Formula; Symmetry; Case; Theory; Result
YZr2Pt2AuSb4; Cc; -; HSEsol; "calculated Eg (direct) 1.09 eV; calculated Eg^SOC 0.82 eV; ρ 10.51 g cm⁻³; decomposition energy (negative if stable) 57 meV per atom"
Sr2AuBi; #225; -; a learned potential, Reuss's bound at 300 K, on a structure that the potential relaxed and DFT didn't; Reuss bulk modulus at 300 K from a machine-learning interatomic potential 38.8 GPa
AcOF; #216; temperature: 300; r²SCAN; c-axis κ_lat at 300 K from first-principles Boltzmann transport (r²SCAN) 12.19 W m⁻¹ K⁻¹
ZnGaON; #156; temperature: 300, grain: 20; r²SCAN; "largest principal value of the r2SCAN BTE lattice thermal conductivity tensor at 300 K 76.59 W m⁻¹ K⁻¹; directionally averaged lattice thermal conductivity κl at 300 K for a monoisotopic composition (Peierls–Boltzmann equation, r2SCAN) 77.87 W m⁻¹ K⁻¹; four-phonon contribution to the total scattering rate of heat-carrying phonons at 300 K (BTE, r2SCAN) 7.1 %; mean free path above which phonons carry half of the heat at 300 K (Boltzmann transport, r²SCAN) 410.4 nm; lattice thermal conductivity along the a axis at 300 K from the Boltzmann transport equation with r2SCAN 76.59 W m⁻¹ K⁻¹; b-axis lattice thermal conductivity at 300 K from the Boltzmann transport equation with r2SCAN 76.59 W m⁻¹ K⁻¹"